First-principles data

formula, symmetry, case, theory, remark, result, measured
Cs2RbZn3H9, R-3m, -, PBEsol+D3(BJ), -, density of states within about 0.4 eV of the Fermi energy 0.073 states/eV per atom, -
Fe4CoNiB4, No. 12, -, DFT-r2SCAN, -, density of states within about 0.4 eV of the Fermi energy 0.577 states/eV per atom; electron spin polarization in an energy window around E_F -42.26 %; highest zone-center phonon frequency of the computed cell 801.5 1/cm; maximum site-projected spin moment 2.412 μ_B, -
Ca4RuIrRh2N4, No. 69, -, DFT-r2SCAN, -, density of states within about 0.4 eV of the Fermi energy 0.430 states/eV per atom; highest zone-center phonon frequency of the computed cell 796.3 1/cm; mixing energy relative to Ca2IrRhN2 and Ca2RuRhN2 in the Pmmm structure -0.600 meV atom⁻¹, -
IrRhPt10, No. 12, "+4.5% equibiaxial strain in (001), other strain components zero", DFT-r2SCAN, -, density of states within about 0.4 eV of the Fermi energy 1.615 states/eV per atom; E_strained − E_unstrained 97.60 meV atom⁻¹; average in-plane stress (tensile positive) 20.28 GPa, -
Hf2NbAu, P4/mmm, -, MS1, -, density of states within about 0.4 eV of the Fermi energy 0.967 states/eV per atom, -
Fe3Pt2Ni, No. 123, -, optPBE-vdW, -, density of states within about 0.4 eV of the Fermi energy 0.865 states/eV per atom; electron spin polarization in an energy window around E_F -48.41 %; maximum site-projected spin moment 2.850 μ_B, -
LiAu, No. 129, superlattice with a 4 + 4 repeat, vdW-DF2, -, density of states within about 0.4 eV of the Fermi energy 0.338 states/eV per atom, -
ZrWO4, No. 7, -, TASK, -, density of states within about 0.4 eV of the Fermi energy 0.307 states/eV per atom, -
Ta2Nb4MoW5, No. 139, -, r2SCAN+SOC, -, density of states within about 0.4 eV of the Fermi energy 0.720 states/eV per atom; mixing energy relative to TaNb2Mo3 and TaNb2W3 in the P4/mmm structure -0.362 meV atom⁻¹, -
LaYSeS, No. 8, -, DFT-HSE06, -, density of states within about 0.4 eV of the Fermi energy 0.348 states/eV per atom, -
TaIrPtAl, No. 160, -, DFT-HSE06, doubtful: it relaxed to a cell whose proportions differ from the given one's by over 8%, density of states within about 0.4 eV of the Fermi energy 0.399 states/eV per atom, -
Ta2WVS8, Pmm2, -, r2SCAN+D3(BJ), -, density of states within about 0.4 eV of the Fermi energy 0.300 states/eV per atom; electron spin polarization in an energy window around E_F -12.31 %; maximum site-projected spin moment 1.308 μ_B, -
SrScPt2Zn, No. 22, -, DFT-PBEsol, -, density of states within about 0.4 eV of the Fermi energy 0.538 states/eV per atom, -
Sm6Zn2CuAl3, Cmmm, -, DFT-PBEsol, -, density of states within about 0.4 eV of the Fermi energy 3.749 states/eV per atom; electron spin polarization in an energy window around E_F 83.52 %; maximum site-projected spin moment 5.621 μ_B; mixing energy relative to Sm2ZnAl and Sm2CuAl in the P4/mmm structure 3.764 meV atom⁻¹, -
Pd2AlSn3, Pn-3m, -, DFT-PBEsol, doubtful, density of states within about 0.4 eV of the Fermi energy 0.388 states/eV per atom; mixing energy relative to PdAl2 and PdSn2 in the Fm-3m structure 28.26 meV atom⁻¹, -
Ag4InSn3Sb4, No. 6, -, SG4, -, density of states within about 0.4 eV of the Fermi energy 0.409 states/eV per atom, -
ordered LaPtSb0.25As0.75, No. 44, -, r2SCAN-L, -, density of states within about 0.4 eV of the Fermi energy 0.378 states/eV per atom, -
CuAu-I-type MnPd, -, uniaxial strain ε = +2% along [001], DFT-HSE06, -, density of states within about 0.4 eV of the Fermi energy 0.242 states/eV per atom; highest zone-center phonon frequency of the computed cell 209.4 1/cm; maximum site-projected spin moment 4.521 μ_B; E_strained − E_unstrained 1.939 meV atom⁻¹; uniaxial stress (tension positive) 1.894 GPa, "unstrained MnPd (CuAuI type, P4/mmm): ordered moment = 4.4 μB (for Mn, 298 K, neutron diffraction)"
Co6CuRuAl4, No. 107, -, BEEF-vdW, -, density of states within about 0.4 eV of the Fermi energy 0.961 states/eV per atom; electron spin polarization in an energy window around E_F -46.43 %; maximum site-projected spin moment 1.374 μ_B, -
Ni5AuSn6, R-3, -0.75% biaxial strain in the (0001) plane, DFT-HSE06, -, density of states within about 0.4 eV of the Fermi energy 0.365 states/eV per atom; E_strained − E_unstrained 0.963 meV atom⁻¹; average in-plane stress (tensile positive) -1.162 GPa, -
HfTa3Ga4Sb4, I4mm, -, DFT-HSE06, -, density of states within about 0.4 eV of the Fermi energy 0.399 states/eV per atom, -
TiAl3Co4, No. 229, -, DFT-HSE06, -, density of states within about 0.4 eV of the Fermi energy 0.397 states/eV per atom; highest zone-center phonon frequency of the computed cell 391.5 1/cm, -
HfNb3PdIn, No. 1, -, r2SCAN+SOC, -, density of states within about 0.4 eV of the Fermi energy 0.763 states/eV per atom, -
MnFeNi4Cu2N2, No. 139, -, DFT-PBEsol, not the ground state, density of states within about 0.4 eV of the Fermi energy 0.888 states/eV per atom; electron spin polarization in an energy window around E_F -24.21 %; Voigt–Reuss–Hill shear modulus 67.00 GPa; aggregate Young's modulus Y (VRH) 180.4 GPa; highest zone-center phonon frequency of the computed cell 727.3 1/cm; maximum site-projected spin moment 2.405 μ_B, -
MoVN2, P-6, -, DFT-HSE06, -, density of states within about 0.4 eV of the Fermi energy 0.376 states/eV per atom, -
K2BiF6, No. 164, -, DFT (LDA), "doubtful: the average over energy may be far from the value at the Fermi level itself, and can even change the other way", density of states within about 0.4 eV of the Fermi energy 0.274 states/eV per atom, -
Ta, Im-3m, -, rMS-RPBEl, -, density of states within about 0.4 eV of the Fermi energy 1.322 states/eV per atom, -
HfZr2C2, C2/m, -, HSE12s, -, density of states within about 0.4 eV of the Fermi energy 0.358 states/eV per atom, -
Sr2IrZn, Cm, -, DFT-r2SCAN, -, density of states within about 0.4 eV of the Fermi energy 0.564 states/eV per atom, -
ordered Ta0.5Nb0.5Pd, No. 123, -, vdW-DF-cx, -, density of states within about 0.4 eV of the Fermi energy 0.740 states/eV per atom, -
TiTeSe, Cm, -, MVS, -, density of states within about 0.4 eV of the Fermi energy 0.375 states/eV per atom, -
La5Cu, P4/mmm, -, DFT-PBEsol, -, density of states within about 0.4 eV of the Fermi energy 1.351 states/eV per atom; highest zone-center phonon frequency of the computed cell 115.9 1/cm, -